DFT results

tetragonal intermetallic Ti2NbRu3 (space group P4/mmm) | PBEsol | density of states within about 0.2 eV of the Fermi level: 0.548 states/eV per atom | shear modulus (Hill average): 100.3 GPa | Young's modulus (Hill average): 264.4 GPa | elastic constant C11: 402.4 GPa | elastic constant C12: 144.1 GPa | elastic constant C13: 175.8 GPa
cubic calcium boride CaB6 (space group Pm-3m) | PBEsol | shear modulus (Hill average): 84.16 GPa | Young's modulus (Hill average): 213.4 GPa | elastic constant C11: 440.4 GPa | elastic constant C12: 9.61 GPa | elastic constant C44: 39.40 GPa | Poisson's ratio (Hill average): 0.268 [experimental value: Young's modulus = 451 GPa (CaB6 type)]